Task: estimate the MACE-MPA-0 (machine-learned potential) result for YAgOSe (space group P4/nmm).
Answer: elastic constant C44 11.21 GPa, Poisson's ratio (Hill average) 0.332, longitudinal speed of sound in a polycrystal 3.833 km/s, transverse speed of sound in a polycrystal 1.922 km/s and elastic Debye temperature 241.0 K

Task: estimate the PET-OMat-S (machine-learned potential) result for ordered LiBa0.5Ca0.5As (space group P-3m1).
Answer: elastic constant C44 31.34 GPa, Poisson's ratio (Hill average) 0.206, longitudinal speed of sound in a polycrystal 4.489 km/s, transverse speed of sound in a polycrystal 2.730 km/s and elastic Debye temperature 311.6 K

Q: What does PET-OMAD-S (machine-learned potential) give for Sc2Te3 (space group R-3c)?
A: The elastic constant C44 is 31.42 GPa, the highest zone-centre vibration of the computed cell is 264.0 cm⁻¹, the Poisson's ratio (Hill average) is 0.276, the longitudinal speed of sound in a polycrystal is 3.818 km/s, the transverse speed of sound in a polycrystal is 2.124 km/s and the elastic Debye temperature is 228.5 K.

Task: estimate the PET-OMat-S (machine-learned potential) result for NaInS2 (space group P-3m1).
Answer: elastic constant C44 16.11 GPa, Poisson's ratio (Hill average) 0.270, longitudinal speed of sound in a polycrystal 4.452 km/s, transverse speed of sound in a polycrystal 2.501 km/s and elastic Debye temperature 296.7 K

Task: estimate the PET-MAD-S 1.6 (machine-learned potential) result for Ba2In (space group I4/mcm).
Answer: elastic constant C44 9.53 GPa, Poisson's ratio (Hill average) 0.256, longitudinal speed of sound in a polycrystal 2.469 km/s, transverse speed of sound in a polycrystal 1.413 km/s and elastic Debye temperature 128.7 K

Q: What does GFN1-xTB (tight binding) give for In4P3Sb (space group I-42m)?
A: The elastic constant C44 is 23.00 GPa, the Poisson's ratio (Hill average) is 0.367, the Vickers hardness (empirical estimate) is 2.772 GPa, the longitudinal speed of sound in a polycrystal is 4.195 km/s, the transverse speed of sound in a polycrystal is 1.921 km/s and the elastic Debye temperature is 212.0 K.

Task: estimate the PET-OMat-S+D3(BJ) (machine-learned potential) result for AgHg2GaSe4 (space group I-42m).
Answer: elastic constant C44 20.83 GPa, Poisson's ratio (Hill average) 0.376, longitudinal speed of sound in a polycrystal 3.210 km/s, transverse speed of sound in a polycrystal 1.433 km/s and elastic Debye temperature 160.3 K

Q: What does PET-OMat-S (machine-learned potential) give for LaRhGe (space group P-6m2)?
A: The elastic constant C44 is 10.10 GPa and the Poisson's ratio (Hill average) is 0.457.

Task: estimate the PET-OMat-S (machine-learned potential) result for ordered In0.125Ga0.5Al0.375N (space group R3m).
Answer: elastic constant C44 88.02 GPa, Poisson's ratio (Hill average) 0.245, Vickers hardness (empirical estimate) 15.41 GPa, longitudinal speed of sound in a polycrystal 7.663 km/s, transverse speed of sound in a polycrystal 4.453 km/s and elastic Debye temperature 645.5 K

Q: What does optB88-vdW give for Li2ZnBr4 (lithium zinc bromide) (space group I-4)?
A: The elastic constant C44 is 11.46 GPa, the highest zone-centre vibration of the computed cell is 342.8 cm⁻¹, the Poisson's ratio (Hill average) is 0.312, the longitudinal speed of sound in a polycrystal is 2.853 km/s, the transverse speed of sound in a polycrystal is 1.490 km/s and the elastic Debye temperature is 166.2 K.

Task: estimate the PET-MAD-S 1.6 (machine-learned potential) result for TiRuCu (space group I4mm).
Answer: elastic constant C44 73.01 GPa, Poisson's ratio (Hill average) 0.314, longitudinal speed of sound in a polycrystal 5.425 km/s, transverse speed of sound in a polycrystal 2.828 km/s and elastic Debye temperature 393.4 K

Q: What does SevenNet-l3i5 (machine-learned potential) give for Ti2NiSi (space group P4/mmm)?
A: The elastic constant C44 is 97.74 GPa, the Poisson's ratio (Hill average) is 0.347, the longitudinal speed of sound in a polycrystal is 6.416 km/s, the transverse speed of sound in a polycrystal is 3.104 km/s and the elastic Debye temperature is 433.0 K.

Q: What does r²SCAN give for Cu3Co4Ge2 (space group P-3m1) (remark: doubtful)?
A: The elastic constant C44 is 58.50 GPa, the Poisson's ratio (Hill average) is 0.331, the longitudinal speed of sound in a polycrystal is 5.342 km/s, the transverse speed of sound in a polycrystal is 2.684 km/s and the elastic Debye temperature is 397.4 K.

Task: estimate the PET-MAD-S 1.6 (machine-learned potential) result for ordered Ga0.5Al0.5As0.5Sb0.5 (space group P3m1).
Answer: elastic constant C44 31.49 GPa, Poisson's ratio (Hill average) 0.251, Vickers hardness (empirical estimate) 5.247 GPa, longitudinal speed of sound in a polycrystal 4.719 km/s, transverse speed of sound in a polycrystal 2.720 km/s and elastic Debye temperature 303.8 K

Task: estimate the PET-MAD-S 1.6 (machine-learned potential) result for WRuAl (space group I4mm).
Answer: elastic constant C44 148.2 GPa, Poisson's ratio (Hill average) 0.271, longitudinal speed of sound in a polycrystal 5.314 km/s, transverse speed of sound in a polycrystal 2.978 km/s and elastic Debye temperature 407.0 K

Q: What does HSE give for MgHfIrTl (space group F-43m)?
A: The elastic constant C44 is 85.77 GPa and the Poisson's ratio (Hill average) is 0.385.

Task: estimate the MACE-MPA-0 (machine-learned potential) result for Li2GaVO4 (space group I-4).
Answer: elastic constant C44 57.29 GPa, Poisson's ratio (Hill average) 0.304, longitudinal speed of sound in a polycrystal 5.971 km/s, transverse speed of sound in a polycrystal 3.167 km/s and elastic Debye temperature 465.8 K

Task: estimate the PET-OMat-S (machine-learned potential) result for TiWMo2Si8 (space group P4/mmm).
Answer: elastic constant C44 164.5 GPa, Poisson's ratio (Hill average) 0.196, longitudinal speed of sound in a polycrystal 7.539 km/s, transverse speed of sound in a polycrystal 4.637 km/s and elastic Debye temperature 635.8 K

Q: What does GGA-PBEsol give for ordered GaP0.5As0.25Sb0.25 (space group P3m1)?
A: The elastic constant C44 is 33.06 GPa, the Poisson's ratio (Hill average) is 0.260, the Vickers hardness (empirical estimate) is 5.830 GPa, the longitudinal speed of sound in a polycrystal is 4.927 km/s, the transverse speed of sound in a polycrystal is 2.805 km/s and the elastic Debye temperature is 327.7 K.

Q: What does vdW-DF-C09 give for Cd2Si (space group Fm-3m)?
A: The elastic constant C44 is 18.63 GPa, the Poisson's ratio (Hill average) is 0.375, the longitudinal speed of sound in a polycrystal is 3.751 km/s, the transverse speed of sound in a polycrystal is 1.679 km/s and the elastic Debye temperature is 201.8 K.

Task: estimate the PET-OMAD-S (machine-learned potential) result for CaRhSiN (space group P4/nmm).
Answer: elastic constant C44 63.81 GPa, Poisson's ratio (Hill average) 0.277, longitudinal speed of sound in a polycrystal 6.372 km/s, transverse speed of sound in a polycrystal 3.537 km/s and elastic Debye temperature 472.1 K

Task: estimate the PET-OMAD-S (machine-learned potential) result for Sr2CaS3 (space group P-3m1).
Answer: elastic constant C44 42.96 GPa, Poisson's ratio (Hill average) 0.242, longitudinal speed of sound in a polycrystal 5.406 km/s, transverse speed of sound in a polycrystal 3.153 km/s and elastic Debye temperature 355.5 K

Q: What does GGA-PBEsol give for WPtAgAl (space group F-43m)?
A: The elastic constant C44 is 80.17 GPa, the Poisson's ratio (Hill average) is 0.390, the longitudinal speed of sound in a polycrystal is 4.396 km/s, the transverse speed of sound in a polycrystal is 1.870 km/s and the elastic Debye temperature is 254.0 K.

Q: What does GGA-PBEsol give for Cs2AgF5 (space group P4/mmm) (remark: doubtful: it relaxed to a cell whose proportions differ from the given one's by over 8%)?
A: The elastic constant C44 is 8.39 GPa, the Poisson's ratio (Hill average) is 0.312, the longitudinal speed of sound in a polycrystal is 2.579 km/s, the transverse speed of sound in a polycrystal is 1.349 km/s and the elastic Debye temperature is 160.3 K.

Q: What does SevenNet-0 (machine-learned potential) give for CaSnSeO6 (space group P312)?
A: The elastic constant C44 is 35.55 GPa, the Poisson's ratio (Hill average) is 0.300, the longitudinal speed of sound in a polycrystal is 5.784 km/s, the transverse speed of sound in a polycrystal is 3.090 km/s and the elastic Debye temperature is 435.0 K.

Q: What does GGA-PBEsol give for Zn2RhCu (space group P4mm)?
A: The elastic constant C44 is 84.88 GPa, the Drude plasma energy (mean over directions) is 5.511 eV, the Drude plasma energy (in the basal plane) is 5.523 eV, the Drude plasma energy (along c) is 5.488 eV, the resistivity times mean free path, ρλ (mean over directions) is 10.68 10⁻¹⁶ Ω m² and the resistivity times mean free path, ρλ (in the basal plane) is 10.38 10⁻¹⁶ Ω m².

Q: What does GGA-PBEsol give for ordered CsCd0.5Hg0.5Sb (space group P-6m2)?
A: The elastic constant C44 is 9.92 GPa, the Poisson's ratio (Hill average) is 0.252, the longitudinal speed of sound in a polycrystal is 2.676 km/s, the transverse speed of sound in a polycrystal is 1.542 km/s and the elastic Debye temperature is 149.9 K.

Task: estimate the PET-MAD-S 1.6 (machine-learned potential) result for Al2TeSe4 (space group I4/m).
Answer: elastic constant C44 19.66 GPa, Poisson's ratio (Hill average) 0.152, longitudinal speed of sound in a polycrystal 3.391 km/s, transverse speed of sound in a polycrystal 2.171 km/s and elastic Debye temperature 236.9 K

Q: What does MACE-MPA-0 (machine-learned potential) give for InGaSe3 (space group P63/mmc)?
A: The elastic constant C44 is 19.32 GPa and the Poisson's ratio (Hill average) is 0.411.

Q: What does HSEsol give for NaLiCuPS4 (space group I-4)?
A: The elastic constant C44 is 27.12 GPa, the highest zone-centre vibration of the computed cell is 556.9 cm⁻¹, the Poisson's ratio (Hill average) is 0.332, the longitudinal speed of sound in a polycrystal is 4.879 km/s, the transverse speed of sound in a polycrystal is 2.446 km/s and the elastic Debye temperature is 305.2 K.

Q: What does PET-OMat-S (machine-learned potential) give for SrCa2Zn2Ga2 (space group R-3m)?
A: The elastic constant C44 is 22.32 GPa, the Poisson's ratio (Hill average) is 0.211, the longitudinal speed of sound in a polycrystal is 3.897 km/s, the transverse speed of sound in a polycrystal is 2.359 km/s and the elastic Debye temperature is 261.6 K.

Q: What does MACE-MPA-0 (machine-learned potential) give for Ta2PtAl3 (space group R-3m)?
A: The elastic constant C44 is 96.50 GPa, the Poisson's ratio (Hill average) is 0.293, the longitudinal speed of sound in a polycrystal is 5.477 km/s, the transverse speed of sound in a polycrystal is 2.962 km/s and the elastic Debye temperature is 395.0 K.